First-principles data

HSE06 on r²SCAN geometries predicts that an O atom (bonded to 1 In, 2 Ga and 1 Zn; 3.59 Å from the defect) at an O vacancy (charge 0; the missing O was bonded to 1 In, 1 Ga and 1 Zn; nearest metals Zn at 1.7 Å, In at 2.0 Å, Ga at 2.6 Å, Zn at 3.2 Å and Ga at 3.6 Å) in amorphous indium gallium zinc oxide with an atomic ratio of In:Ga:Zn = 1:3:2 (remark: such values missed their lab check; a learned potential made the glass) has a NQCC C_Q for ¹⁷O of 2.60 MHz.
PBEsol gives an unsupported nanowire of diameter 0.56 nm with its axis along [10-10], made of Co [No. 194] (10 atoms in one repeat length) (remark: a lower magnetic state may have been missed) a highest atom-resolved magnetic moment of 1.89 μB, a lowest site magnetic moment (largest moment taken as positive) of 1.71 μB and a sum of local magnetic moments per 10-atom cell of 17.86 μB.
PBE0-D3(BJ)//ωB97X-D3(BJ) predicts that C(OH) → C + OH (gas phase) (remark: not checked against measurements) has a dissociation energy at 0 K of 5.64 eV.
r²SCAN+rVV10//rev-vdW-DF2 gives CH2CH(CH)O* → CH2CH(C)O* + H* on Rh(211) (remark: the same calculation in rev-vdW-DF2 missed its lab check; the slab's lower magnetic state isn't used) an energy barrier for the surface reaction from the adsorbed initial state of 0.52 eV.
ωB97M-V/SMD//B3LYP-D4 with no outer waters and a literature proton hydration energy gives the loss of H⁺ from [In(H2PO4)(H2O)5]²⁺ to form [In(HPO4)(H2O)5]⁺ in aqueous solution (ligand, in any protonation state: phosphate) (remark: this method missed its lab check; the method's mean absolute error on like measurements is 4.1 log units) a pKa (25 °C) of -0.8 and a standard molar Gibbs energy of reaction at 25 °C of -4.6 kJ/mol.
r2SCAN gives an O atom (bonded to 2 In, 1 Ga and 1 Zn; 2.63 Å from the defect) at an O vacancy (charge 0; the missing O was bonded to 2 In and 2 Ga; nearest metals In at 1.6 Å, Ga at 2.0 Å, Ga at 2.4 Å, In at 2.6 Å and Zn at 2.9 Å) in am-InGaZnO4 (remark: not checked against measurements; a learned potential made the glass; with the core hole its sign may differ) an initial-state ΔBE(O 1s) vs. the O mean in the defect-free film of 0.53 eV and a change in the atom's initial-state O 1s binding energy on introducing the defect of 0.27 eV.
transition-state theory on HSE06-D3(BJ)//r²SCAN+rVV10 predicts that the reaction Ru(EtCp)* + H2 → RuH* + EtCpH on methylated amorphous SiO2 (a model of SiOCH), with 2.8 Si-CH3 and 1.4 OH per nm², carrying the product of O-H* + Ru(EtCp)2 → O-Ru(EtCp)* + EtCpH (lateral cell area 1.45 nm², under 10 Pa of gas) (remark: not checked against measurements; a lower path may exist; a spin crossing wasn't calculated; one patch of a glass that a learned potential made; the precursor's own reaction is doubtful; the product can fall back, so it assumes a further step that takes 1 s; the slab may have a lower form) has a log10 of the site-normalised net rate (s⁻¹) at 150 °C, parallel reactions not considered of -26.3, a log10 of the site-normalised net rate (s⁻¹) at 250 °C, parallel reactions not considered of -20.6, a log10 of the site-normalised net rate (s⁻¹) at 350 °C, parallel reactions not considered of -15.9 and a log10 of the site-normalised net rate (s⁻¹) at 450 °C, parallel reactions not considered of -12.5.
r²SCAN+rVV10 predicts that the reaction Si-H* + AlMe3 → Si-AlMe2* + CH4 (ligand exchange on a hydrogen-ended surface) on Si(111):H (one H per top-layer Si) (periodic cell with a 1.15 nm² cross section) (remark: not checked against measurements) has a barrier height ΔE‡ referenced to the adsorbed reactant state of 0.96 eV, a TS energy relative to isolated reactants of 0.54 eV, an activation barrier for the reverse reaction, starting from the adsorbed products of 1.41 eV and a largest energy rise from any state to any later state along the reaction coordinate, including product desorption of 0.96 eV.
r2SCAN predicts that fluorite CoSi2(110) roughened by a half-monolayer strip of its own atoms between two straight steps (step spacing ≈ 15.9 Å, surface cell area 120 Å²) (remark: not checked against measurements; the bare face reconstructs in this cell) has a fraction of reflected electrons with conserved in-plane wavevector of 0.39 and a fraction of electron reflection that is interband of 0.39.
rev-vdW-DF2//r²SCAN+rVV10 predicts that HfCl4 adsorbed on a full inhibitor layer of (dimethylamino)trimethylsilane (bound by SiMe3(NMe2) → SiC5H14N* + ½ H2; 1.9 per nm²), less one molecule per cell, on clean ruthenium (0001) surface (lateral cell area: 1.57 nm²) (remark: not checked against measurements) has an adsorption energy for molecular (undissociated) adsorption, negative if favourable of -2.67 eV.
harmonic transition-state theory on RPBE//rev-vdW-DF2 gives the reaction TiF4* + SiCl3* → TiF3* + SiCl3F* on Si-terminated C49-TiSi2(021) (axes a < c < b) (remark: the saddle is only one stage's, and another may be higher; DFT didn't follow the whole path) a log10 of the forward rate constant in site⁻¹ s⁻¹ at 200 °C and unit coverages of -0.8, a log10 of the forward rate constant in site⁻¹ s⁻¹ at 300 °C and unit coverages of 1.3 and a log10 of the forward rate constant in site⁻¹ s⁻¹ at 400 °C and unit coverages of 2.8.
LC-ωPBE-D3(BJ)/SMD//B3LYP-D4 gives the aqueous cleavage of the Si-Si bond of SiH(OH)-SiH2 in the ring SiH(OH)(SiH2)3 (a cluster model of amorphous silicon) by HF (plus 3 explicit H2O, etchant conc. 1 M, proceeding associatively) (remark: this method missed its lab check; the change with temperature is unreliable) a log₁₀(k_TST/s⁻¹) per bond (80 °C, [etchant] = 1 M) of 1.7.
PBE0-D3(BJ)//ωB97X-D3(BJ) predicts that dissociative electron attachment to gas-phase SnF2Cl yielding SnFCl⁻ + F (remark: not checked against measurements) has a 0 K thermochemical threshold energy of 1.34 eV.
ωB97X-D3(BJ) gives gaseous Ir(C5Me5)(C2H4)⁺ (doublet, cation of: (ethylene)(pentamethylcyclopentadienyl)iridium) a Hirshfeld charge of the iridium atom of 0.27 e, a Hirshfeld charge on the pentamethylcyclopentadienyl ligand of 0.62 e, an ethylene ligand charge (Hirshfeld) of 0.11 e, a Hirshfeld spin density on Ir of 0.60, a Hirshfeld spin population on the pentamethylcyclopentadienyl ligand of 0.24 and a Hirshfeld spin population on the ethylene ligand of 0.15.
r²SCAN+rVV10 predicts that the etch step (*N)2(*NH)SiF + HF(g) → (*N)2SiF2···*NH2 (HF adding across the Si-N back bond (to *NH); biaxially strained by +2%) on β-phase Si3N4 (0001) surface functionalized with NH2 at 6.0 groups/nm² and NH at 6.0 groups/nm² (periodic slab with a lateral area of 1.56 nm²) (remark: not checked against measurements) has a pre-reaction adsorption energy (negative = favorable) of -0.52 eV, a reaction energy from separated reactants to product of 0.07 eV and an energy change on forming the product from the separated reactants at the most favourable site identified of -0.02 eV.
PBEsol predicts that B_i migration in periclase (MgO) (path: the lowest for long-range travel, charge +3) (remark: not checked against measurements) has a lowest principal component of the activation elastic dipole tensor, transition state minus the orientation average of the ground state (positive if the crystal expands) of -6.5 eV, an intermediate principal component of the activation elastic dipole, saddle point minus orientation-averaged ground state (positive if it expands the crystal) of 4.4 eV and a ΔP_max, largest principal elastic dipole of the transition state after subtracting the orientation-averaged ground-state dipole (positive for dilatation of the crystal) of 19.4 eV.
harmonic transition-state theory on r²SCAN+rVV10//rev-vdW-DF2 gives the reaction of adsorbed Mo(NH3)F2 to form adsorbed Mo(NH2)(HF)F at the molybdenum/nitrogen-terminated (001) face of beta-phase Mo2N (remark: the same calculation in rev-vdW-DF2 missed its lab check on barriers) a log10 of the forward rate coefficient in s⁻¹ at 200 °C of 1.3, a log10 of the forward rate coefficient in s⁻¹ at 300 °C of 3.2, a log10 of the forward rate coefficient in s⁻¹ at 400 °C of 4.5 and a log10(k_rev/s⁻¹) at 300 °C of 11.4.
r²SCAN+rVV10 predicts that the band of the bend of OH bonded to two Al (the highest in wavenumber of 3 such; 5 modes per cell) at the reacting site before the step O-H* + MoCl5 → O-MoCl4* + HCl on hydroxylated α-Al2O3(0001), with 15.3 bridging OH per nm² (1.4 nm² cell) (remark: such values missed their lab check in r2SCAN+rVV10) has a lowest harmonic frequency in the band of 910 cm^-1, a harmonic wave number of the uppermost mode in the band of 956 cm^-1, an ω_harm for an E-field along the surface normal of 937 cm^-1 and a harmonic IR band position for light polarized parallel to the surface of 932 cm^-1.
r2SCAN gives SnO2 (tetragonal, P42/mnm) with 4.17% Si occupancy of the Sn site (1.1×10²¹ cm⁻³) (periodic dopants in charge state q = 0, undoped lattice parameters from r2SCAN, w/o SOC) (remark: not checked against measurements) a number of free carriers per dopant atom in the host bands of 0.00.
ωB97M-V/C-PCM//B3LYP-D4 with no outer waters and a literature proton hydration energy predicts that the loss of H⁺ from [Ru(H2O)6]²⁺ to form [Ru(OH)(H2O)5]⁺ in aqueous solution (remark: the same calculation in ωB97M-V/SMD missed its lab check) has a pKa (25 °C) of 7.6.
HSE06+rVV10 on r²SCAN+rVV10 geometries predicts that one Ir atom on free-standing pristine monolayer 1H-WSe2, at 6% biaxial tension (where it lands, in a periodic sheet of 81 atoms) has an ε_HOMO relative to E_vac on the atom's side of -5.54 eV and an E_LUMO vs. vacuum level on the side with the atom of -4.72 eV.
PBE0-D3(BJ)/SMD//B3LYP-D4 gives the oxidation of the Si-Si bond in the SiGe cluster model SiH2(OH)-Si(SiH3)(GeH3)2 by aqueous H2O2 (3 addl. explicit H2O, 1 M etchant, alt. path (not lowest found), stepwise oxidation) (remark: this method missed its lab check) a Gibbs free energy of activation ΔG‡ at 25 °C for the greatest climb from the reactants or any previously reached minimum of 75.9 kJ/mol.
LDA on r²SCAN+rVV10 geometries gives a substrate-free HfO2 film with a thickness of 6 cation layers, cut parallel to the (001) plane of the polar Pca21 crystal (polar axis c, 1×2 cell, with 2 × (OH⁻ added on the positive face and H⁺ added on the negative face), doped with 1 Al for Hf and 1 F for O per 52 Å² cell, dopants in the outermost cation layer at the polarization's positive face) (remark: not checked against measurements; sensitive to the arrangement of H) a Δ[E_vac(+P face) − E_vac(−P face)] on doping of -0.09 eV.
LAK on r²SCAN geometries predicts that an O vacancy (charge +1; the missing O was bonded to 1 In, 1 Ga and 1 Zn; nearest metals In at 1.9 Å, Zn at 2.3 Å, Ga at 2.6 Å, In at 3.0 Å and In at 3.2 Å) in amorphous indium gallium zinc oxide with an atomic ratio of In:Ga:Zn = 2:3:1 (remark: not checked against measurements; a learned potential made the glass; this form is never the stable one in HSE06) has an In, Ga and H hyperfine-induced ESR width (SD of the full spectrum about its centre) of 709.8 mT, a second-moment width √M_2 of the full In, Ga and H ESR hyperfine envelope omitting the nucleus with the largest share of M_2 of 10.8 mT and a participation ratio P of the spin distribution (~170-atom cell, whole cell = 1) of 0.024.